Computed values

* 1T-PtSe2: r2SCAN width of the hyperbolic range of photon energy 0.00 eV, chroma C* 5, lightness L* 79, redness a* 0.00, yellowness b* -5, least plasma energy over polarisations 1.91 eV
* hexagonal Y2PdSb2 (No. 186): r2SCAN+rVV10 width of the hyperbolic range of photon energy 0.00 eV, chroma C* 4, lightness L* 73.1, redness a* 1, yellowness b* 4, share of sunlight that a flat surface absorbs 53 %
* ilmenite AgBiO3: r2SCAN width of the hyperbolic range of photon energy 0.00 eV, chroma C* 9, lightness L* 56, redness a* 0.00, yellowness b* 9, share of sunlight that a flat surface absorbs 75 %
* HfCu (P4/nmm): r2SCAN width of the hyperbolic range of photon energy 0.00 eV, chroma C* 5, lightness L* 78, redness a* 0.00, yellowness b* -5, least plasma energy over polarisations 3.87 eV
* Y3Co3Ga8 (Immm): r2SCAN width of the hyperbolic range of photon energy 0.00 eV, chroma C* 2, lightness L* 78.2, redness a* 1, yellowness b* 1, least plasma energy over polarisations 1.66 eV
* orthorhombic Ga5Ge (No. 65): r2SCAN width of the hyperbolic range of photon energy 0.00 eV, chroma C* 1, lightness L* 96.1, redness a* 0.00, yellowness b* -1, least plasma energy over polarisations 10.78 eV
* Ti3Mn2Rh (P4/mmm): r2SCAN width of the hyperbolic range of photon energy 0.00 eV, chroma C* 2, lightness L* 78.2, redness a* 2, yellowness b* 1, least plasma energy over polarisations 3.27 eV
* orthorhombic Hf4CN (No. 65): r2SCAN+rVV10 width of the hyperbolic range of photon energy 0.00 eV, chroma C* 6, lightness L* 71, redness a* 1, yellowness b* 6, least plasma energy over polarisations 3.63 eV
* tetragonal HgSb2 (No. 98): r2SCAN+rVV10 width of the hyperbolic range of photon energy 0.00 eV, chroma C* 2, lightness L* 80, redness a* 1, yellowness b* -1, least plasma energy over polarisations 1.39 eV
* tetragonal Fe8Ir (No. 139): r2SCAN width of the hyperbolic range of photon energy 0.00 eV, chroma C* 3, lightness L* 78, redness a* 0.00, yellowness b* 3, least plasma energy over polarisations 5.15 eV
* Ti5In2Sb (I4/mmm): r2SCAN width of the hyperbolic range of photon energy 0.00 eV, chroma C* 5, lightness L* 78, redness a* 3, yellowness b* 4, least plasma energy over polarisations 1.75 eV
* tetragonal Sc11Ge10 (No. 139): r2SCAN width of the hyperbolic range of photon energy 0.00 eV, chroma C* 1, lightness L* 76, redness a* -1, yellowness b* 1, least plasma energy over polarisations 0.84 eV
* orthorhombic HoNiSn (No. 62): r2SCAN width of the hyperbolic range of photon energy 0.00 eV, chroma C* 4, lightness L* 72, redness a* 4, yellowness b* 1, least plasma energy over polarisations 3.20 eV
* Ti4CO5 (C2/m): r2SCAN width of the hyperbolic range of photon energy 0.16 eV, chroma C* 8, lightness L* 49, redness a* 8, yellowness b* -3, least plasma energy over polarisations 1.42 eV
* η2-CuAl: r2SCAN width of the hyperbolic range of photon energy 0.00 eV, chroma C* 7, lightness L* 78, redness a* -1, yellowness b* -7, least plasma energy over polarisations 5.89 eV
* tetragonal ordered Mg1.5Zn0.5Ag3 (No. 99): r2SCAN width of the hyperbolic range of photon energy 0.00 eV, chroma C* 8, lightness L* 86.8, redness a* 7, yellowness b* -3, least plasma energy over polarisations 7.37 eV
* monoclinic Cr5S8 (No. 12): r2SCAN width of the hyperbolic range of photon energy 0.00 eV, chroma C* 1, lightness L* 66, redness a* -1, yellowness b* 0.0, share of sunlight that a flat surface absorbs 65 %
* trigonal MnCuSb2 (No. 164): r2SCAN width of the hyperbolic range of photon energy 0.00 eV, chroma C* 7, lightness L* 86, redness a* -3, yellowness b* 6, least plasma energy over polarisations 4.22 eV
* trigonal Ba7Al13 (No. 164): r2SCAN width of the hyperbolic range of photon energy 0.00 eV, chroma C* 2, lightness L* 79, redness a* -2, yellowness b* -1, least plasma energy over polarisations 1.44 eV
* orthorhombic Sc5Pt4Ge6 (No. 71): r2SCAN width of the hyperbolic range of photon energy 0.00 eV, chroma C* 1, lightness L* 75.3, redness a* 1, yellowness b* 0.0, least plasma energy over polarisations 1.59 eV
* Y2AuAl (Amm2): r2SCAN width of the hyperbolic range of photon energy 0.07 eV, chroma C* 16, lightness L* 79.2, redness a* -5, yellowness b* 15, least plasma energy over polarisations 2.28 eV
* rhombohedral Sb3Se4 (No. 166): r2SCAN width of the hyperbolic range of photon energy 0.00 eV, chroma C* 5, lightness L* 86, redness a* -4, yellowness b* 2, least plasma energy over polarisations 2.75 eV
* orthorhombic BaPdGe2 (No. 59): r2SCAN width of the hyperbolic range of photon energy 0.60 eV, chroma C* 1, lightness L* 70, redness a* 0.00, yellowness b* 1, least plasma energy over polarisations 1.24 eV
* PrCu2Sn2 (P4/nmm): r2SCAN width of the hyperbolic range of photon energy 0.00 eV, chroma C* 1, lightness L* 79, redness a* -1, yellowness b* 1, least plasma energy over polarisations 3.75 eV